Computed values

* monoclinic Ni3 Se4 Te2(010) (space group #12), 3.7 Å thick film: DFT-PBEsol work function 4.8 eV
* rhombohedral Hf1 O6 Si1 Zn2 (space group #146): MS2 (remark: doubtful: it includes the strain energy of another functional's geometry) heat of formation -2.3 eV per atom